1. a C vacancy near the interface of nitrided SiO2 on the polar faces of 4H-SiC, 1.3 Å into the 4H-SiC from interface 1, the Si face, (0001), of 4H-SiC against nitrided SiO2, at a site bonded to 4 Si: TASK (remark: one site in one model; the defect moves or rebonds away from this site; the same calculation in HSE06 missed its lab check) (+2/+1) charge transition level above the VBM of 4H-SiC 1.38 eV, (+1/0) charge transition level above the VBM of 4H-SiC 1.50 eV